Simulation summary

| Formula | Space group | System | Theory | Remark | Result |
|---|---|---|---|---|---|
| CrIrPd2 | P4/mmm | - | r²SCAN + SOC | - | magnetic anisotropy constant K -5.78 MJ/m³; magnetic anisotropy energy (MAE) -2.1 meV per magnetic atom |
| BaAg2ZrS4 | I222 | - | r²SCAN+rVV10 | - | rms displacement of Zr along the a axis at 298 K 0.114 Å; rms vibrational amplitude of Zr in the b direction at 298 K 0.118 Å; root-mean-square displacement of zirconium along the c axis at 298 K 0.116 Å; rms displacement of S along the a axis at 298 K 0.123 Å; rms vibrational amplitude of S in the b direction at 298 K 0.124 Å; root-mean-square displacement of sulfur along the c axis at 298 K 0.140 Å |
| Fe3AuO | Cmcm | - | r²SCAN | - | V_zz(Au) -5.08 ×10²¹ V/m²; gold electric field gradient (EFG) asymmetry parameter 0.38; modulus of the gold nuclear quadrupole coupling e²Qq/h 67.2 MHz; highest nuclear quadrupole resonance frequency of gold 34.4 MHz |
| Sr3Ir2In3 | C2/m | recoil-free γ-ray resonance absorption by iridium-193 | r²SCAN | - | nuclear quadrupole splitting of Ir 2.42 mm/s; V_zz(Ir) 15.5 ×10²¹ V/m²; iridium electric field gradient (EFG) asymmetry parameter 0.29 |
| La2NiAuC | P4/mmm | recoil-free γ-ray resonance absorption by gold-197 | r²SCAN | - | nuclear quadrupole splitting of Au -0.49 mm/s; V_zz(Au) -4.64 ×10²¹ V/m²; gold electric field gradient (EFG) asymmetry parameter 0.00 |
| C26H22Cl2IrN6 | P-1 | - | r²SCAN+rVV10 | - | magnetization M 0.0 μB per atom |
| scheelite-type potassium tetraoxotechnetate(VII) | - | interstitial potassium (K_i), defect formation energy minimized over growth conditions | r²SCAN with HSE06 band edges | further charges may be stable | defect formation energy of the +1 charge state for E_F at the valence band edge -2.41 eV; defect formation energy of the 0 charge state for E_F at the valence band edge 0.62 eV |
| Al0.9Si0.1O0.34N0.8/4H-SiC insulator-semiconductor interface | - | - | r²SCAN with hybrid band edges | a learned potential made the glass; this method failed a lab check: barrier for electrons | conduction-edge offset (Al0.9Si0.1O0.34N0.8 relative to 4H-SiC) 0.558 eV |
| CdZnTe2 | Cm | - | r²SCAN+rVV10 | - | rms displacement of Te along the a axis at 298 K 0.121 Å; rms vibrational amplitude of Te in the b direction at 298 K 0.125 Å; root-mean-square displacement of tellurium along the c axis at 298 K 0.126 Å |
| CuZnGaSe3 | Cm | Mg on Ga's site | HSE | - | E(0/-1) - E_VBM 0.04 eV; E_CBM - E(0/-1) 1.15 eV |
| V5Fe2 | C2/m | - | r²SCAN + SOC | - | magnetic anisotropy constant K 0.055 MJ/m³; magnetic anisotropy energy (MAE) 0.0044 meV per magnetic atom |
| BaWTeO5F2 | P21/c | lanthanum-for-barium substitution (LaBa), defect formation energy minimized over growth conditions | r²SCAN with HSE06 band edges | further charges may be stable | defect formation energy of the +1 charge state for E_F at the valence band edge -1.56 eV; defect formation energy of the 0 charge state for E_F at the valence band edge 1.71 eV |